Computed values

According to DFT (r2SCAN), BaCaHfZrO6 (F-43m, No. 216) has a crystallographic density D_x of 6.33 g/cm^3.

At the DFT (r2SCAN) level, Mg2HfNb3N6 (C2/m, No. 12) shows a crystallographic density D_x of 7.67 g/cm^3.

At the r²SCAN+U level, FePdO4 (I41md, No. 109) shows a crystallographic density D_x of 6.10 g/cm^3.

According to r²SCAN+rVV10, SrYAuTe2Se (Cmcm, No. 63) has a crystallographic density D_x of 6.96 g/cm^3.

According to DFT (r2SCAN), CaY2Pd (Cmcm) has a crystallographic density D_x of 4.62 g/cm^3.

According to DFT (r2SCAN), Ba2Ti3O8 (C2/m, No. 12) has a crystallographic density D_x of 4.83 g/cm^3. Experiment gives Ba2Ti3O8 (phase not stated) a density of 5.91 g/cm³.

According to DFT (r2SCAN), La2Pt4Ga3Ge (P-4m2) (remark: elastically unstable) has a crystallographic density D_x of 11.4 g/cm^3.

According to DFT (r2SCAN), Cr2B3 (Cmcm, No. 63) has a crystallographic density D_x of 5.69 g/cm^3. As measured, it has a density of 5.6 g/cm³ (theoretical density).

According to r²SCAN+U, CuCo11O16 (P2/m, No. 10) has a crystallographic density D_x of 6.04 g/cm^3.

At the r²SCAN+U level, La2NiPdO6 (C2/m, No. 12) (remark: elastically unstable) shows a crystallographic density D_x of 7.32 g/cm^3.

According to r²SCAN+U, Ba3Mn2ScO9 (P63/mmc) has a crystallographic density D_x of 5.92 g/cm^3.

At the DFT (r2SCAN) level, Ba2RhCuZn6 (Fm-3m, No. 225) shows a crystallographic density D_x of 6.21 g/cm^3.